Simulation summary

Within HSE, the (102) face of AsLaTe in Pnma (top layer a half layer of As, then Te, from the bulk band edges) is found to have an ionization potential of 4.76 eV.
The point defect V_S in Mg₂S₃Sr in P3̄m1 (site multiplicity 1, Wyckoff letter b, coordinates 0, 0, 0.5) was studied in HSE (remark: further charges may be stable), where its (+2/+1) level relative to the valence band maximum equals 2.33 eV, its (+2/+1) level's depth below the conduction band minimum equals 1.20 eV, its (+1/0) level relative to the valence band maximum equals 2.68 eV and its (+1/0) level's depth below the conduction band minimum equals 0.86 eV.
Si on Ga's site in Y3GaS6 in Cmc21 was studied in r2SCAN with HSE06 band edges, where its (+1/-1) level relative to the valence band maximum equals 2.71 eV and its (+1/-1) level's depth below the conduction band minimum equals 0.38 eV.
Within HSE, the (001) face of BiScSe₃ in P2₁/m (top layer Se, then Bi, from the bulk band edges) is found to have an electron affinity χ of 4.28 eV.
Within r2SCAN with HSE06 band edges, the point defect Bi_Y in BiO₃Y in Pnma (remark: further charges may be stable) is found to have a ZPL energy for electron capture by the +2 charge state of 3.18 eV, a reorganisation energy λ for electron capture by a centre of charge +2 of 1.09 eV, an average phonon energy for electron capture in charge state +2 of 67 meV, a lower limit of the Huang-Rhys parameter for electron capture at q = +2 of 16.3, a classical nonradiative multiphonon (NMP) barrier for electron capture in charge state +2 of 1.01 eV and an emission peak energy for radiative electron capture in charge state +2 of 2.10 eV.
ScRuGe in P-62m was studied in r²SCAN, where its dNN(Ru–Ge) equals 2.46 Å and its dNN(Sc–Ge) equals 2.74 Å.
The (001) surface of Bi6ZnO8(SO4)2 in C2 (ending in half a plane of O over O, from the bulk band edges) was studied in r²SCAN, where its ionization potential equals 7.18 eV.
The point defect Fe_Zr in orthorhombic perovskite CaO₃Zr was studied in r2SCAN with HSE06 band edges, where its (-1/-2) level relative to the valence band maximum equals 4.15 eV and its (-1/-2) level's depth below the conduction band minimum equals 1.49 eV.